Computed values

single Ni adatom on a free-standing pristine 1T-PtS2 monolayer by RPBE on r2SCAN+rVV10 geometries (remark: the same calculation in r2SCAN+rVV10 missed its lab check; may not be converged) -> E_TS − E_free atom for penetration through the sheet 0.02 eV
aqueous [Co(SO4)2(H2O)4]²⁻, octahedral, quartet, ligand bound by 2 sulfuryl O; ligand, in any protonation state: sulfate by ωB97M-V/SMD//B3LYP-D4 with no outer waters -> IAO partial charge of Co 1.41 e, mean IAO partial charge per coordinated SO4 -1.70 e, mean net charge per inner-sphere water molecule in the intrinsic atomic orbital basis 0.00 e, net atomic charge of the most positive H from IAO population analysis 0.421 e, spin population ρ_s(Co) 2.79
AlMe2Cl adsorbed on α-cristobalite SiO2(101) with 4.9 single silanols per nm², not dissociated, surface concentration 0.61E14 cm-2 by r2SCAN+rVV10 -> shortest Al(adsorbate)-O(surface) bond length 1.93 Å, min. d(H···Cl), H-bond with surface O-H as the donor 2.26 Å, largest adsorption-induced change in Al-Cl bond length 0.107 Å, largest adsorption-induced change in Al-C bond length 0.022 Å
OH-terminated amorphous Al2O3 (7.2 OH nm⁻²), reaction O-H* + Ru(EtCp)2 → O-Ru(EtCp)* + EtCpH (Ru(EtCp)2 = bis(ethylcyclopentadienyl)ruthenium) at a full inhibitor layer of ethanol (bound by EtOH + OH* → C2H5O* + H2O; 5.4 per nm²), less one molecule per cell,, in-plane cell area 1.11 nm² by HSE06-D3(BJ)//r2SCAN+rVV10 (remark: not checked against measurements; one patch of a glass that a learned potential made; the slab has a lower form) -> E(adsorbed products) − E(separated reactants) 1.70 eV, reaction energy from the separated reactants to the separated products 2.20 eV
tetragonal (P42/nmc) Hf0.5Zr0.5O2:Eu with Eu at a cation-site fraction of 18.8% and compensating V_O at an O-site fraction of 4.69%, no applied stress, one SQS realization with cell contents Hf13Zr13Eu6O61 by r2SCAN (remark: not checked against measurements; the tetragonal cell is distorted, and is tetragonal only on average; nearer to cubic than to tetragonal; 4f levels left out) -> theoretical bandgap energy (counting any defect levels) 4.4 eV
gaseous Ru(CNMe)⁻, doublet, anion of: (methyl isocyanide)ruthenium by ωB97M-V//ωB97X-D3(BJ) -> quartet–doublet electronic energy gap (E_Q − E_D) 0.55 eV
W_4 cluster on the clean GaN(10-10) surface, lowest-energy isomer identified, without surface reaction by r2SCAN+rVV10 (remark: this method missed its lab check; rests on an intact structure that is metastable against reacting with the surface; the flat form isn't level) -> binding energy per atom relative to isolated adatoms (positive = bound) 1.30 eV, dissociation energy for loss of one atom as an isolated adatom 2.18 eV, E_form per atom (vs. bulk metal) 2.86 eV, cluster binding energy per atom with respect to atoms in vacuum (> 0 if bound) 5.50 eV, fragmentation energy into adsorbed clusters of 2 and 2 atoms 2.16 eV
reaction Mo(Cp)* → Mo* + (Cp)* on Mo(110) precovered with 10.7 O per nm², slab cell with a surface area of 1.12 nm² by optB88-vdW//rev-vdW-DF2 (remark: this method puts whole depositions too far uphill; the layer rearranges into a higher form than its reference, and a lower one may exist; the layer has a lower arrangement that the search missed) -> reaction energy relative to isolated adsorbed species, without coadsorbate interactions 1.22 eV
the reaction CH2CHCHO* → CH2CHCO* + H* on Ru(0001) by harmonic transition-state theory on rev-vdW-DF2 (remark: this method missed its lab check on barriers) -> base-10 logarithm of the forward reaction rate constant in s⁻¹ at 200 °C 11.8, base-10 logarithm of the forward reaction rate constant in s⁻¹ at 300 °C 11.9, base-10 logarithm of the forward reaction rate constant in s⁻¹ at 400 °C 12.1, common logarithm of the rate constant of the back reaction in s⁻¹ per site, at 300 °C and unit coverages 8.2, log10 of the reactive sticking coefficient at 300 °C 0.0
free-standing defect-free graphene with one Pt adatom, at 6% biaxial tensile strain by HSE06+rVV10 on r2SCAN+rVV10 geometries (remark: not checked against measurements) -> energy barrier for passing through the monolayer from the landing site 4.67 eV
reaction CCHC* → CHC* + C* on Rh(111) precovered with 4.0 CO per nm², slab cell with a surface area of 1.01 nm² by rev-vdW-DF2 (remark: not checked against measurements) -> reaction energy relative to isolated adsorbed species, without coadsorbate interactions 0.16 eV
bare tungsten(110) versus amorphous SiO2, OH coverage 4.1 nm⁻², initial uptake of (cyclopentadienyl)trimethoxohafnium after the inhibitor (dimethylamino)trimethylsilane (100 Pa; a layer with a one-molecule gap in each cell wherever it stays), under 10 Pa of precursor by transition-state theory on r2SCAN+rVV10 (no better than guessing on published processes) (remark: this method missed its lab check on sticking probabilities; first steps on ideal surfaces, not a film's selectivity; one patch of a glass that a learned potential made; the slab has a lower form; this approach missed its lab check on selectivity; uptake on SiO2 is rough; uptake on W(110) may be too high) -> lg of the substrate-to-substrate uptake rate ratio, W(110) divided by SiO2, T = 150 °C 1.6, lg of the substrate-to-substrate uptake rate ratio, W(110) divided by SiO2, T = 250 °C 3.0
the aqueous cleavage of the Si-H bond of SiH(GeH3)2-H (a cluster model of SiGe) by HF2⁻, 3 further explicit waters, etchant at 1 mol/L, associative path by ωB97M-V/SMD//B3LYP-D4 (remark: this method missed its lab check) -> Gibbs free energy barrier at 25 °C (largest rise from the reactants or any preceding minimum) 79.8 kJ mol⁻¹, log10 of the Eyring rate constant per bond (s⁻¹) at 25 °C and 1 M etchant -1.2, Eyring log(k_2/M⁻¹ s⁻¹) per bond at 25 °C and infinite dilution -1.2
dissociative electron ionisation of an isolated La(SH)3 molecule into La(SH)2⁺, neutral SH and 2 outgoing electrons by B2GP-PLYP-D3(BJ)//ωB97X-D3(BJ) (remark: not checked against measurements) -> 0 K thermochemical limit for the reaction 9.61 eV
SiO2 on Si(001), added S atom (bonded to 1 H at 1.34 Å and 1 Si at 2.12 Å with an angle of 91°; 2.7 Å into the amorphous SiO2 from the interface) at a Si dangling bond (backed by three O) with added SH (charge 0; 3.3 Å into the amorphous SiO2 from the interface) in a stack by PBEsol ΔSCF on HSE06 geometries (remark: atoms' shifts narrowly missed their lab check; one small model of the interface) -> S 2p3/2 core-electron binding energy (CEBE) from the Si VBM, anchored to one measured line 163.46 eV
amorphous In2O3, In atom (bonded to 5 O; 3.97 Å from the defect) at interstitial H (charge -1; as H on metal; nearest metals In at 1.9 Å, In at 2.0 Å, In at 2.8 Å, In at 2.8 Å and In at 3.3 Å) by HSE06 on r2SCAN geometries (remark: such values missed their lab check, which had only other elements; a learned potential made the glass; usually not the lowest form at this charge) -> indium-115 quadrupolar coupling C_Q 189 MHz
atomic Zn adsorbed on W(110) by optB88-vdW//rev-vdW-DF2 (remark: the same calculation in rev-vdW-DF2 missed its lab check on binding energies) -> Gibbs free energy change on adsorption (harmonic) at 200 °C and 10 Pa -0.49 eV, Gibbs free energy change on adsorption (harmonic) at 300 °C and 10 Pa -0.29 eV, Gibbs free energy change on adsorption (harmonic) at 400 °C and 10 Pa -0.10 eV
MoO(OH)Cl2(a) → MoO2Cl2(a) + H(a) on the Si-terminated (112) face of the tetragonal polymorph of MoSi2 by r2SCAN+rVV10//rev-vdW-DF2 (remark: the same calculation in rev-vdW-DF2 missed its lab check) -> transition-state energy relative to the adsorbed reactant 1.37 eV
OH/H-terminated Si(100)-(2×1) (one of each per dimer, all OH on the same side of the dimer row), reacted RuO4 (split into O2Ru (on Si) and 2 × O (on Si)), adsorption density 0.85 nm⁻² by r2SCAN on r2SCAN+rVV10 geometries (remark: other products may be lower) -> change in vacuum level on adsorption (after minus before) 0.37 eV
non-crystalline In-Ga oxide of metal composition In:Ga = 2:1, Ga atom (bonded to 4 O at 1.84 to 1.91 Å), defect-free, melt-quenched sample 1 by r2SCAN (remark: such values missed their lab check; a learned potential made the glass) -> NQCC C_Q for Ga-71 18.3 MHz, EFG tensor asymmetry 0.43
amorphous In-Zn oxide (In:Zn = 1:2), O atom (bonded to 2 In and 2 Zn; 3.51 Å from the defect) at an O vacancy holding one H (charge +1; as H on metal; the missing O was bonded to 2 In and 2 Zn; nearest metals Zn at 2.0 Å, Zn at 2.1 Å, In at 2.1 Å, In at 2.4 Å and Zn at 3.4 Å) by HSE06 on r2SCAN geometries (remark: such values missed their lab check; a learned potential made the glass) -> ¹⁷O C_Q 2.30 MHz
an isolated pair of neutral Be and Ca atoms, lowest electronic state found, spin-unrestricted by scalar-relativistic r2SCAN -> ⟨S²⟩ at 1.3 Å 2.13, ⟨S²⟩ at 1.4 Å 2.18, ⟨S²⟩ at 1.5 Å 2.21, ⟨S²⟩ at 1.6 Å 2.20, ⟨S²⟩ at 1.8 Å 2.15, ⟨S²⟩ at 2 Å 2.12
OH-terminated amorphous HfO2 (6.7 OH nm⁻²), reaction MoO2Cl2 → MoO2Cl* + Cl* at a full inhibitor layer of (dimethylamino)trimethylsilane (bound by SiMe3(NMe2) + H* → SiC3H9* + C2H7N; 2.5 per nm²), in-plane cell area 1.19 nm² by optB88-vdW//r2SCAN+rVV10 (remark: not checked against measurements; in the adsorbed product the ligand only bridges to the surface; one patch of a glass that a learned potential made) -> E(adsorbed products) − E(separated reactants) -0.41 eV
wurtzite ZnO (P63mc), In on Zn's site next to a vacancy of Zn, charge +1, spin 1, about Cs symmetry, nucleus: O with 4 Zn at 1.96 to 1.98 Å, 3.02 Å from the atom with the most spin, mean of 2 alike by HSE06 -> isotropic part of the ¹⁷O hyperfine tensor -1.90 MHz, uniaxial hyperfine constant b of the oxygen-17 nucleus (A∥ = a + 2b) -2.76 MHz, e²qQ/h for ¹⁷O -0.56 MHz, asymmetry parameter of the electric-field-gradient (EFG) tensor 0.31, spin-up minus spin-down electron count in the atom's Voronoi cell 0.029 electrons, spin-up minus spin-down s occupation in the atom's PAW sphere 0.001 electrons